Calculated properties

compound; space group; case; theory; E_form [eV/atom]; lab value
triclinic (NH4)2Ni(H2P2O7)2·2H2O; P-1, triclinic; -; r²SCAN+U+rVV10; -1.49; -
paramelaconite (Cu4O3); -; -; r²SCAN+U+rVV10; -0.70; -
tetragonal CaB2C2; I4/mcm, tetragonal; -; r2SCAN; -0.43; -
C6H5N3; P21/c; -; r2SCAN; 0.01; -
orthorhombic TbNiGe; Pnma, orthorhombic; -; r2SCAN; -0.84; -
trigonal Ba6N3H2Br; P-3m1, trigonal; -; r2SCAN; -0.93; -
trigonal NbVSnC; P-3m1, trigonal; no spin; r2SCAN; -0.42; -
L12 Sc3In; -; -; r2SCAN; -0.36; -
hexagonal Zr3Ti2Si3; P63/mcm, hexagonal; -; r2SCAN; -0.89; -
monoclinic LiSnF5; C2/c, monoclinic; -; r2SCAN; -2.85; -
trigonal Fe2Co3Si; P-3m1, trigonal; -; r2SCAN; -0.34; -
tetragonal LiMgAs; P4/nmm, tetragonal; -; r²SCAN+rVV10; -0.75; -
ZnAlSbTe; R3m; -; r²SCAN+rVV10; -0.38; -
Rb3Mn2F7; I4/mmm; -; r²SCAN+U; -3.02; -
tetragonal AuGaI4; I-4, tetragonal; -; optB86b-vdW; -0.27; -
hollandite-type manganese dioxide; -; -; HSE06; -1.63; MnO2 (β, P42/mnm): formation enthalpy = -520 kJ/mol (298.15 K)